At the HSE12s level, a nanosheet of Hf3S4SeTe (Cm) (1-layer-thick film) shows an E_vac − E_CBM of 4.84 eV.
At the HSE12 level, a (110)-oriented CuFeHf2 surface (P4/mmm) (t_film = 6.6 Å) (remark: doubtful) shows a workfunction of 4.12 eV.
According to DFT-r2SCAN, the (001) surface of MgY2 (Cmcm) (5.4 Å film) has an average nearest-neighbour interatomic distance of 3.242 Å, a vertical distance between the film's topmost and bottommost nuclei of 3.672 Å and a minimum distance between any two atoms of 3.184 Å.
According to DFT-HSE06, the point defect Ta_Hf in a sheet of HfS4Ti (sublattice concentration 1/6) has a workfunction of 5.59 eV.
At the PET-MAD-S 1.6 (machine-learned potential) level, the point defect C_Ge (next to 2 Ge and 2 Si) in GeSi (P-4m2) (sublattice concentration 1/32) shows a ΔE_sub of 1.77 eV.
According to DFT-r2SCAN, a (001)-oriented La5PSe4 surface (I4/mmm) (t_film = 15.0 Å) has a surface formation energy of 0.61 J/m^2.
At the DFT-PBEsol level, the point defect La_Ba in Ba2O6SnTi (Amm2) (sublattice concentration 1/6) shows a ΔE_sub of -0.45 eV.
According to DFT-PBEsol, a (11-20)-oriented NTaV surface (P3m1) (t_film = 6.0 Å) has a workfunction of 3.72 eV.